compound & space group & method & remark & result \\
\hline
Al3PAs2 & P3m1 & PET-MAD-S 1.6 (machine-learned potential) & - & cell volume per atom 22.1 Å3/atom \\
ZrMoS4 & P-6m2 & LDA (VWN) & doubtful & density of states N(E) averaged over approximately EF ± 0.2 eV 0.160 states/eV per atom \\